| Formula | Symmetry | System | Functional | Calculated E<sub>gap</sub> [eV] |
|---|---|---|---|---|
| hexagonal Ti<sub>7</sub>P<sub>3</sub> | P6<sub>3</sub>mc | - | DFT-HSE06 | 0.00 |
| trigonal Hf<sub>2</sub>NbS<sub>3</sub>Te<sub>3</sub> | P3m1 | -1% biaxial strain in the (0001) plane | rev-vdW-DF2 | 0.00 |
| rhombohedral Sn<sub>3</sub>Ge<sub>6</sub>Si<sub>5</sub> | R3m | - | OFR2 | 0.00 |
| W4Cr9 | R-3m | - | DFT-HSE06 | 0.00 |